Calculations on a (11-20)-oriented surface of SrLaGe₄ in P6/mmm (t_film = 6.6 Å) with revPBE yield a work function of 3.3 eV.
Calculations on a (0 0 1)-oriented surface of rock-salt TiN (t_film = 8.5 Å) with GGA-PBEsol yield a work function of 2.9 eV. When TiN (Fm-3m) is measured, the work function is 3.74 eV (approximate value).
With r²SCAN, we obtain for the (010) surface of IrPtSi2 in P21/m (7.2 Å film) a work function of 4.9 eV.
Calculations on the (110) surface of VMn in Pm-3m (10.2 Å film) with GGA-PBEsol (remark: doubtful) yield a work function of 4.8 eV.
With GGA-PBEsol, we obtain for a (1 1 0)-oriented surface of MoSi2-type TaNi₂ (t_film = 9.0 Å) a work function of 4.4 eV.
Calculations on a (0 1 0)-oriented surface of W₃Ge₂Si₄ in Fmm2 (t_film = 13.9 Å) with GGA-PBE yield a work function of 4.3 eV.
Calculations on a 2D sheet of AgBiPCl in R3m (3-layer stack) with rev-vdW-DF2 (remark: doubtful) yield a work function of 3.9 eV.
With GGA-PBEsol, we obtain for the (0001) surface of C40 NbSi2 in P6222 (4.4 Å film) a work function of 4.4 eV. When NbSi2 (P6222) is measured, the work function is 4.2 eV.
With GGA-PBE, we obtain for a (11-20)-oriented surface of Nb₂C in P-3m1 (t_film = 6.3 Å) a work function of 3.3 eV.
With LDA, we obtain for a (1 0 0)-oriented surface of WGeSi in I4mm (t_film = 8.1 Å) a work function of 5.1 eV.
With BLYP, we obtain for a (0 0 1)-oriented surface of AgCu₂Sn in Cmcm (t_film = 8.8 Å) a work function of 4.0 eV.
Calculations on a (11-20)-oriented surface of ZrTiVN₃ in P3m1 (t_film = 7.6 Å) with r²SCAN yield a work function of 3.0 eV.